{"compound": "GaN in the NaCl (B1) structure containing 4.17% beryllium and 4.17% germanium on the metal sites", "system": "stress-free, one quasi-random Ga44Be2Ge2N48 cell", "method": "r²SCAN+rVV10", "average Bader charge of Ga [e]": 1.76, "average Bader charge of Ge [e]": 2.13, "average Bader charge of Be [e]": 1.73, "average Bader charge of N [e]": -1.78}